[DFT-r2SCAN] LaTh2Zn9 (R-3m, #166): mass density = 8.65 g/cm3, cohesive energy = 2.71 eV atom⁻¹, density of states at the Fermi energy = 0.578 per eV per atom
[r2SCAN+rVV10] K3Ag2AuBi2 (C2/m, #12): mass density = 6.42 g/cm3, decomposition energy ΔE_d (compound minus competing phases) = 11 meV per atom, cohesive energy = 2.60 eV atom⁻¹
[DFT-r2SCAN] tungstic oxide (WO3) (P6, #168): mass density = 4.79 g/cm3, decomposition energy ΔE_d (compound minus competing phases) = 59 meV per atom, cohesive energy = 6.38 eV atom⁻¹ [observed: WO3 (P21/c): cohesive energy = 2439.8 kJ/mol (standard enthalpy of atomisation at 298 K); WO3 (monoclinic, P21/c): density = 7.2 g/cm³]
[r2SCAN+rVV10] TcCo3P2 (Pmn2_1, #31): mass density = 8.31 g/cm3, cohesive energy = 5.27 eV atom⁻¹, density of states at the Fermi energy = 0.284 per eV per atom
[DFT-PBE] MgOsB (Fddd): mass density = 9.27 g/cm3, decomposition energy ΔE_d (compound minus competing phases) = 17 meV per atom, cohesive energy = 5.53 eV atom⁻¹, density of states at the Fermi energy = 0.26 per eV per atom
[DFT-r2SCAN] thallium(I) orthovanadate (Tl3VO4) (Imm2, #44): mass density = 7.69 g/cm3, cohesive energy = 4.46 eV atom⁻¹
[DFT-r2SCAN] VTcB2 (Pmc2_1, #26): mass density = 7.54 g/cm3, decomposition energy ΔE_d (compound minus competing phases) = 10 meV per atom, cohesive energy = 6.49 eV atom⁻¹, density of states at the Fermi energy = 0.58 per eV per atom
[rev-vdW-DF2] SiBrF3 (Aem2): mass density = 2.55 g/cm3, decomposition energy ΔE_d (compound minus competing phases) = 20 meV per atom
[DFT-r2SCAN] BaMnN2 (Cmce, #64): mass density = 5.69 g/cm3, decomposition energy ΔE_d (compound minus competing phases) = -34 meV per atom, cohesive energy = 4.53 eV atom⁻¹, density of states at the Fermi energy = 0.31 per eV per atom
[DFT-r2SCAN] La3P2S (I4/mmm): mass density = 5.22 g/cm3, decomposition energy ΔE_d (compound minus competing phases) = 14 meV per atom, cohesive energy = 5.66 eV atom⁻¹, density of states at the Fermi energy = 0.31 per eV per atom
[DFT-r2SCAN] Ni2CoTe2 (C2): mass density = 8.00 g/cm3, decomposition energy ΔE_d (compound minus competing phases) = 112 meV per atom, cohesive energy = 3.76 eV atom⁻¹, density of states at the Fermi energy = 0.43 per eV per atom
[r2SCAN+rVV10] RbInSnI6 (Imma): mass density = 3.85 g/cm3, decomposition energy ΔE_d (compound minus competing phases) = 165 meV per atom, cohesive energy = 2.43 eV atom⁻¹
[DFT-r2SCAN] Ag3AsI6 (R3, #146): mass density = 4.97 g/cm3, decomposition energy ΔE_d (compound minus competing phases) = 29 meV per atom, cohesive energy = 2.14 eV atom⁻¹
[DFT-r2SCAN] CsTiVF6 (F-43m): mass density = 4.09 g/cm3, decomposition energy ΔE_d (compound minus competing phases) = 94 meV per atom, cohesive energy = 4.99 eV atom⁻¹
[r2SCAN+rVV10] Li2PtI6 (P-31m): mass density = 5.47 g/cm3, cohesive energy = 2.72 eV atom⁻¹
[DFT-r2SCAN] Fe2VAl (Cmmm, #65): mass density = 6.92 g/cm3, decomposition energy ΔE_d (compound minus competing phases) = 65 meV per atom, cohesive energy = 4.60 eV atom⁻¹, density of states at the Fermi energy = 0.09 per eV per atom
[DFT-r2SCAN] NaCdIn2Sn (P4/nmm, #129): mass density = 5.72 g/cm3, cohesive energy = 2.18 eV atom⁻¹, density of states at the Fermi energy = 0.19 per eV per atom
[r2SCAN+rVV10] CsV2F6 (Imma): mass density = 4.10 g/cm3, cohesive energy = 5.06 eV atom⁻¹, density of states at the Fermi energy = 0.21 per eV per atom
[r2SCAN+rVV10] U2Ir5PdB2 (P4/mmm, #123): mass density = 16.98 g/cm3, decomposition energy ΔE_d (compound minus competing phases) = 153 meV per atom, cohesive energy = 7.17 eV atom⁻¹, density of states at the Fermi energy = 0.68 per eV per atom
[r2SCAN+rVV10] Cs8Se3 (Pm-3m, #221): mass density = 3.52 g/cm3, decomposition energy ΔE_d (compound minus competing phases) = 50 meV per atom, cohesive energy = 2.33 eV atom⁻¹
[DFT-PBE] thiogallate-type Hg2GeSe4: mass density = 6.64 g/cm3, decomposition energy ΔE_d (compound minus competing phases) = -4 meV per atom, cohesive energy = 2.32 eV atom⁻¹ [observed: density = 7.179 g/cm³ (tetragonal, low-temperature modification, calculated from X-ray cell)]
[DFT-r2SCAN] NaZnPO4 (P21/c): mass density = 3.64 g/cm3, decomposition energy ΔE_d (compound minus competing phases) = 42 meV per atom, cohesive energy = 4.70 eV atom⁻¹
[r2SCAN+U] Cu3Fe2CrO6 (C2/m): mass density = 5.53 g/cm3, decomposition energy ΔE_d (compound minus competing phases) = 6 meV per atom
[DFT-r2SCAN] LiLaSnP2 (P2_1/m, #11): mass density = 4.74 g/cm3, decomposition energy ΔE_d (compound minus competing phases) = 58 meV per atom, cohesive energy = 4.02 eV atom⁻¹, density of states at the Fermi energy = 0.10 per eV per atom